Simulation summary

TlSbSe$_2$ (space group R$\bar{3}$m) by DFT (r2SCAN) => D$_{calc}$ 6.97 g/cc, energy above the lowest-energy combination of other phases 15 meV atom⁻¹, cohesive energy E$_c$ 2.81 eV/atom
tetragonal BiOI (space group P4/nmm) by a calculation of effective masses (r2SCAN on HSE06+D3's structure, without spin-orbit coupling) => effective hole mass m$_h$* along the direction of smallest mass 0.60 mₑ, hole effective mass in the heaviest direction 4.32 mₑ, energy separation to the next band at the valence band maximum 0.26 eV, minimum energy separation to the next conduction band for states near the CBM 0.67 eV, minimum splitting between the top two valence bands near the VBM 0.00 eV
ScSCl (space group Pmmn) by DFT (r2SCAN) => D$_{calc}$ 2.57 g/cc, energy above the lowest-energy combination of other phases -4 meV atom⁻¹, cohesive energy E$_c$ 5.07 eV/atom
rock-salt ScSb (space group Fm$\bar{3}$m), wavelength: 633, thickness: 10 by r2SCAN+rVV10, for the best-conducting or the mean polarisation => ħω_p of the lowest plasmon (most conductive polarisation or polarisation average) 15.69 eV